Calculated properties

When an ordered monolayer of the carboxylic acid C7HF5O2 (R-COOH → RCOO* + ½ H2, R = pentafluorophenyl) on bare NiAl(110) is calculated with rev-vdW-DF2 (remark: this kind of calculation missed its lab check), the packing density with the lowest energy per molecule among 2.89, 3.46 and 4.33 is 4.33 molecules/nm².